DFT results

At the transition-state theory on rev-vdW-DF2//r²SCAN+rVV10 level, the reaction Br* + H* → HBr(g) (recombinative desorption) at two neighbouring atoms of a step's edge (Si-Br and Si-H) on 4H-polytype SiC, (0001̄) surface with bilayer steps, remaining dangling bonds terminated by H (surface supercell of 2.62 nm²) (remark: r2SCAN+rVV10 missed its lab check on barriers; a spin crossing wasn't calculated; the products lie above the transition state; the saddle may be that of another motion) shows a log10[k(1100 °C)/s⁻¹] of 1.4, a log10[k(1350 °C)/s⁻¹] of 3.5 and a log10[k(1600 °C)/s⁻¹] of 5.1.